Calculated properties

At the r2SCAN level, the B1 Ni6 Sn2(111) surface in #225 (d_slab = 8.7 Å) shows a WF of 4.81 eV.
At the r2SCAN+rVV10 level, a substitutional arsenic impurity at the sulfur site (As_S) (site 2 of 3) in Nb1 S3 Se5 W3 in #6 (1 out of 6) shows an energy of substitution of 2.08 eV.
At the HSE06 level, a substitutional phosphorus impurity at the tellurium site (P_Te) (next to 3 Pd) in Hf1 Pd1 Te4 in #164 (1 out of 16) (remark: doubtful: it includes the strain energy of another functional's geometry) shows an energy of substitution of 0.81 eV.
According to HSE06, a substitutional rhodium impurity at the platinum site (Rh_Pt) in Ag1 F4 Pt1 in #69 (1 out of 4) (remark: doubtful: it relaxed to a cell whose proportions differ from the given one's by over 8%) has an energy of substitution of -3.19 eV.
According to rVV10, the Ge2 Rh2 U1(100) surface in #129 (d_slab = 8.3 Å) (remark: not the ground state; doubtful: it includes the strain energy of another functional's geometry) has a surface energy γ of 1.26 J/m².
At the r2SCAN level, the Ir3 Zn1(100) surface in #139 (d_slab = 7.6 Å) shows a calculated band gap Eg of 0.00 eV.
According to vdW-DF2, a sheet of SnAsTe3 in R3m (1 layer) has a WF of 5.22 eV.
At the PBEsol level, Ta6 V7 in #166 shows a K0 of 210 GPa.
According to PBEsol, a substitutional vanadium impurity at the tungsten site (site 3 of 4) in Ta2 W3 in #123 (1 out of 24) has a N(E) within ~0.4 eV of EF of 0.617 states/eV per atom.
At the r2SCAN level, Mn2Pt9Sn in P4/mmm shows a unit-cell edge length a of 3.952 angstrom and a unit-cell edge length c of 11.84 angstrom.
According to HSE06, the Au1 Zn2 Zr1(110) surface in #216 (d_slab = 9.1 Å) has a calculated band gap Eg of 0.00 eV.
According to r2SCAN, a neutral ruthenium antisite on the lithium site (Ru_Li) in Li1 O6 Ru1 Sr2 in #225 (40-atom simulation cell, with respect to the elemental phases) has a defect formation energy of 0.36 eV.
At the revTPSS level, a neutral tungsten antisite on the aluminum site (W_Al) (site 3 of 3) in Al5 Ru6 W1 in #65 (calculated in a cell of 36 atoms) shows a N(E) within ~0.4 eV of EF of 0.424 states/eV per atom.
At the r2SCAN level, Ca2 Mn1 Se4 Sn1 in #10 shows a largest on-site spin moment of 4.642 Bohr magnetons.
According to LDA, Cu substituting for Ge in a sheet of Ge2AlTaO6 (1 in 6) (remark: doubtful: it includes the strain energy of another functional's geometry) has an energy of substitution of 2.56 eV.
At the PBEsol level, a substitutional lutetium impurity at the zirconium site (Lu_Zr) in L12 ZrAl₃ (1 out of 8) shows a N(E) within ~0.4 eV of EF of 0.412 states/eV per atom.
According to HSE06, Ba3CaMg4Bi8 in I4mm (remark: doubtful: so small a gap may close between the k-points) has a calculated band gap Eg of 0.07 eV.
According to LDA, the As1 Fe1 Mn2(110) surface in #216 (d_slab = 4.0 Å) has a WF of 3.71 eV.
At the SCAN level, Ba2 Hf1 O12 Pb2 Zr3 in #115 (remark: doubtful: it includes the strain energy of another functional's geometry) shows a mixing energy relative to BaPbHf₂O₆ and BaPbZr₂O₆ in the Fm3̄m structure of 0.016 meV atom⁻¹.
At the LDA level, the Al1 Si1 Y1(101̄0) surface in #189 (d_slab = 18.1 Å) (remark: doubtful: it includes the strain energy of another functional's geometry) shows a surface energy γ of 1.44 J/m².
At the HSE06 level, a substitutional vanadium impurity at the niobium site in C1 Mo1 Nb1 Ru1 in #187 (1 out of 8) shows an energy of substitution of -0.18 eV.
At the r2SCAN level, Ga2 Ge1 Sn3 Y4 in #8 shows a N(E) within ~0.4 eV of EF of 0.470 states/eV per atom, an isotropic shear modulus μ (Hill approximation) of 33.99 GPa, a VRH-averaged elastic modulus E of 87.73 GPa, a mixing energy relative to Y₂GaGe₂ and Y₂GaSn₂ in the Immm structure of 18.30 meV atom⁻¹, a Poisson's ratio (Hill) of 0.291 and a polycrystalline longitudinal elastic wave velocity vl of 4.293 km/s.
At the r2SCAN+rVV10 level, Cl4 Mo1 in #12 shows an average distance between each Cl atom and its closest neighbour of 2.359 angstrom.
At the PBEsol level, a substitutional thallium impurity at the indium site (Tl_In) (2-fold site) in Bi2 In2 Sn1 in #12 (1 out of 12) (remark: doubtful) shows a N(E) within ~0.4 eV of EF of 0.460 states/eV per atom.